Simulation summary

luzonite Ga3AlAs4 [P-43m], interstitial N, an ordered alloy; DD-RSH-CAM; distance between N and its nearest neighbor As in the +1 charge state: 1.76 Å; distance between N and its nearest neighbor As in the 0 charge state: 1.80 Å; distance between N and its nearest neighbor Al in the -1 charge state: 1.82 Å